{"formula": "hcp zinc", "case": "(0001) surface, t_film = 7.4 Å", "xc": "DFT-PBE", "mean distance to the closest neighbouring atom [Å]": 2.656, "film thickness (nucleus to nucleus) [Å]": 4.824, "closest atom–atom distance [Å]": 2.656}
{"formula": "alpha-germanium telluride", "sg": "R3m, no. 160", "case": "(11-20) surface, t_film = 10.6 Å", "xc": "PBE0@PBE", "calculated lowest direct band-gap energy E_dir [eV]": 1.626}
{"formula": "TaTi3Si4", "sg": "Pmmm", "xc": "DFT-PBEsol", "bulk modulus K [GPa]": 151}
{"formula": "CdMnTe2", "sg": "P-3m1, no. 164", "case": "(11-20) surface, t_film = 4.1 Å", "xc": "DFT (LDA)", "CBM depth below vacuum [eV]": 5.00}
{"formula": "indium antimonide", "case": "(110) surface slab, approximately 9 Å thick", "xc": "PBEsol+D3(BJ)", "calculated Eg [eV]": 0.69}
{"formula": "InAsSb2Se2Te4", "sg": "Imm2, no. 44", "xc": "PET-OMAD-S (machine-learned potential)", "heat of formation [eV per atom]": -0.03}
{"formula": "Ti3Sn", "sg": "Cmcm", "case": "(001) surface, 9.4 Å film", "xc": "r2SCAN+rVV10", "work function [eV]": 4.39}
{"formula": "epsilon-indium monoselenide", "sg": "P-6m2, no. 187", "case": "free-standing 2D crystal, 3 ML", "xc": "optB88-vdW", "cleavage energy Ecl [J/m2]": 0.32}